Calculated properties

* Sc4SiTe3 in No. 139: r²SCAN states at the Fermi level 0.47 per eV per atom
* KCdSeF in P63mc: HSE calculated least direct gap 2.57 eV, calculated band gap with spin-orbit coupling 2.45 eV, calculated least direct gap with spin-orbit coupling 2.45 eV
* IrNb2Ti3 in No. 65: r²SCAN unscreened plasma energy of free electrons 4.07 eV, least unscreened plasma energy over polarisations 3.78 eV, lowest plasmon 11.48 eV, sunlight absorbed by an opaque piece 36 %, daylight through a 10 nm film 15 %, width of hyperbolic range 0.00 eV
* CaSrTeSe in No. 160: r2SCAN + spin-orbit coupling valence split off energy 0.70 eV, valence spin splitting 0.00 meV, conduction spin splitting 0.00 meV
* LaAgAl4 in C2/m: r²SCAN states at the Fermi level per eV per atom of its element (La 5d) 0.47, states at the Fermi level per eV per atom of its element (La 4f) 0.11, states at the Fermi level per eV per atom of its element (Ag 4d) 0.050, states at the Fermi level per eV per atom of its element (Al 3p) 0.22
* AuIn3Ga3Ge2 in P-62m: r²SCAN states at the Fermi level per eV per atom of its element (Ge 4p) 0.35
* VAuS2 in No. 194: r²SCAN bulk modulus 85 GPa
* ScHf2Co4Ge4 in Immm: r²SCAN nearest neighbours (Co–Ge) 2.37 Å, nearest neighbours (Hf–Ge) 2.76 Å, nearest neighbours (Sc–Ge) 2.76 Å